Simulation summary

intermetallic Hf2ZrRh in #123 (+1.6% uniaxial strain along [110]) was studied in SG4 (remark: without LO-TO splitting), where its highest phonon wavenumber at q = 0 (without LO–TO splitting) equals 188 cm⁻¹.
RbPBr6 in #12 (+1.5% biaxial strain in the (001) plane) was studied in DFT (PBEsol) (remark: without LO-TO splitting), where its highest phonon wavenumber at q = 0 (without LO–TO splitting) equals 349 cm⁻¹.